## clean (100) surface of TiN, reaction [C4H9S]* + InMe3 → Me* + [C4H9S]InMe2 (InMe3 = trimethylindium) at a full inhibitor layer of butanethiol (bound by BuSH → C4H9S* + ½ H2; 5.6 per nm²), less one molecule per cell,, 1.78 nm² supercell, gas pressure 10 Pa
transition-state theory on r²SCAN+rVV10 results
remark: not checked against measurements; in the adsorbed product the ligand only bridges to the surface; the reference layer relaxed to a lower form; the separated products may be too high; with estimated vibrations
log10 of the pre-exponential factor for product desorption in s⁻¹ at 250 °C: 20.0
log10 k_des (k_des in s⁻¹) for the gaseous product at 250 °C: 6.1

## α-cristobalite SiO₂(101) with 4.9 Q³ silanols per nm², reaction O-H* + HfCl4 → O-HfCl3* + HCl at a full inhibitor layer of (dimethylamino)trimethylsilane (bound by SiMe3(NMe2) + H* → SiC3H9* + C2H7N; 2.5 per nm²), 1.63 nm² supercell, gas pressure 10 Pa
transition-state theory on optB88-vdW//r²SCAN+rVV10 results
remark: not checked against measurements; from a constrained structure, not a true saddle; the true top may be higher; with estimated vibrations
decadic logarithm of the reverse reaction rate constant, k in s⁻¹, at 250 °C: 12.1

## bare Ru(0001), reaction C7H18NSi* + H2O → SiMe3(NEt2) + OH* at a full inhibitor layer of (diethylamino)trimethylsilane (bound by SiMe3(NEt2) → SiC7H18N* + ½ H2; 1.9 per nm²), 1.57 nm² cell, gas at 10 Pa
transition-state theory on r²SCAN+rVV10 results
remark: this method missed its lab check on layers' densities and losses; other bonds change too
Arrhenius activation energy of the gaseous product's desorption step, 250 °C: 1.06 eV
log10 of the pre-exponential factor for product desorption in s⁻¹ at 250 °C: 17.6
log10 k_des (k_des in s⁻¹) for the gaseous product at 250 °C: 7.4

## amorphous HfO₂ film surface with an areal OH density of 6.7/nm², reaction O-[C3H9Si]* + InMe3 → O-InMe2* + [C3H9Si]Me (InMe3 = trimethylindium) at a full inhibitor layer of (dimethylamino)trimethylsilane (bound by SiMe3(NMe2) + H* → SiC3H9* + C2H7N; 2.5 per nm²), 1.19 nm² of surface per supercell
optB88-vdW//r²SCAN+rVV10 results
remark: not checked against measurements; from a constrained structure, not a true saddle; one patch of a glass that a learned potential made
apparent activation energy relative to the separated reactants: 0.96 eV
reaction barrier from the adsorbed state: 1.62 eV

## pristine Cu(111), tricarbonyl(1,3-cyclohexadiene)ruthenium adsorbed on a full inhibitor layer of acetylacetone (enol) (bound by Hacac → C5H7O2* + ½ H2; 2.7 per nm²), less one molecule per cell,, 1.48 nm² of surface per supercell
rev-vdW-DF2//r²SCAN+rVV10 results
remark: not checked against measurements; the inhibitors move aside, over an unknown barrier
adsorption energy for molecular (undissociated) adsorption, negative if favorable: -0.76 eV

## pristine W(110), reaction [C6H5N]H* + Hf(NMe2)4 → [C6H5N]Hf(NMe2)3* + HNMe2 (Hf(NMe2)4 = tetrakis(dimethylamido)hafnium) at a full inhibitor layer of aniline (bound by aniline → C6H6N* + ½ H2; 2.7 per nm²), less one molecule per cell,, 1.48 nm² supercell, gas pressure 10 Pa
transition-state theory on optB88-vdW//r²SCAN+rVV10 results
remark: not checked against measurements; its electronic state is in doubt; with estimated vibrations
log10(net TOF / s⁻¹) at 150 °C, without competing reactions: 1.1
log10(net TOF / s⁻¹) at 250 °C, without competing reactions: -0.4
log10(net TOF / s⁻¹) at 350 °C, without competing reactions: -1.4